First-principles data

Compound  Space group  Case  Functional  Remark  Valence band maximum below the vacuum level [eV]
AlNbO₄  P2/c, #13  (001) slab, 7.3 Å thick  HSE03  -  7.50
AsRhTi  F4̄3m, #216  (110) slab, 4.1 Å thick  DFT-HSE06  -  4.43
ordered Si₀.₅Sn₀.₅  Fmmm, #69  (001) slab, H-capped slab of thickness 16.4 Å  DFT-HSE06  -  4.24
BiCaCu  P6̄2m, #189  (101̄0) slab, 6.2 Å thick  DFT-HSE06  -  3.11
CaIrY  -  (110) thin film, around 7 Å in thickness  N12-SX  -  2.84
CdHg₂Se₄Sn  Pmn2₁, #31  (010) slab, 15.0 Å thick  DFT-PBEsol  -  4.63
GaAl2As3  Pmn21  (100) surface, 12.1 Å film  PBEsol+D3(BJ)  -  5.22
Cl₂CrO₂Tl  Pmm2, #25  two-dimensional (2D) nanosheet, 1 layer thick  DFT-r2SCAN  doubtful  6.89
AlAs₃Ga₄Sb₂  R3m, #160  (112̄0) slab, 8.3 Å thick  DFT-HSE06  -  5.23
SrTe  P6₃/mmc, #194  (101̄0) slab, 15.9 Å thick  DFT-HSE06  -  5.66
AgVF6  C2/m  (100) surface, 7.8 Å film  HSEsol+SOC  -  8.71
SrAl2TiO6  C2/c  (100) surface, 7.8 Å film  AM05  -  6.79
BCdLiO₃  P1̄, #2  (001) slab, 16.5 Å thick  DFT-PBEsol  -  6.04
CsSSe₂V  P1̄, #2  (010) slab, 13.1 Å thick  r2SCAN+rVV10  -  3.41
ordered Cd₀.₅Hg₀.₅S  I4̄2d, #122  (110) slab, 8.3 Å thick  TASK  -  6.00
F₃Y  P3̄c1, #165  (0001) slab, 6.9 Å thick  r2SCAN+SOC  -  9.23
MgO₆Zn₅  C2/m, #12  (100) slab, 6.4 Å thick  DFT-HSE06  -  5.82
H3CdSI3  P1  sheet, 4 layers  HSE06+D3  doubtful  4.97
HfZrS4  C2/m  sheet, 1 layer  HSE06+D3  -  7.04
BeZnTe2  Cm  (010) surface, 10.3 Å film  HISS  -  6.00
Al₆P₅Sb  C2, #5  (100) slab, 5.9 Å thick  HISS  -  5.89
orthorhombic FeLuO₃  Pnma, #62  (100) slab, 8.3 Å thick  r2SCAN+rVV10  -  4.89
CaMg2AsSb  P3m1  (11-20) surface, 13.5 Å film  HSEsol  -  4.69
Bi₂O₄Zn  C2/m, #12  (010) slab, 5.1 Å thick  r2SCAN+rVV10  -  5.15
CuC₂NH₂Br  P1̄, #2  two-dimensional (2D) nanosheet, 2-layer-thick film  revTPSS  -  4.42
CaZnAs  C2/m  (110) surface, 11.6 Å film  DFT-HSE06  -  3.33
Bi₂Ge₂S₅  P3̄m1, #164  two-dimensional (2D) nanosheet, 1 layer thick  DFT-HSE06  -  6.16
AsPSr₂Zn  Cmc2₁, #36  (110) slab, 8.2 Å thick  r2SCAN+D3(BJ)-ATM  -  3.03
Ac₂CsF₇  Cmmm, #65  (100) slab, 15.5 Å thick  DFT-PBEsol  -  7.40
PSYZn  R3̄m, #166  two-dimensional (2D) nanosheet, 1 layer thick  DFT (LDA)  -  6.30
AuGaS₂  Cc, #9  (010) slab, 8.4 Å thick  DFT-PBEsol  -  5.57
Tl2HfSe3  P21/m  (010) surface, 7.9 Å film  EV93  -  4.99